Crystal; Space group; System; Functional; Remark; Result
NbSn2S6; C2/m; -; r2SCAN+rVV10; -; volume 22 Å³ per atom
ordered Ga0.5Al0.5As; P3m1; neutral aluminum vacancy (site 3 of 3), 36-atom cell, chemical potentials of the pure elements; LAK; doubtful: it includes the strain energy of another functional's geometry; formation energy 4.4 eV